Computed values

coherently strained V on Ir(100) was studied in RPBE (remark: the same calculation in r2SCAN+rVV10 missed its lab check on wetting; a layer relaxed to another structure in this method), where its formation energy per atom of monolayer 2 relative to the unstrained bulk metal equals -0.06 eV and its formation energy per atom of monolayer 3 relative to the unstrained bulk metal equals 0.17 eV.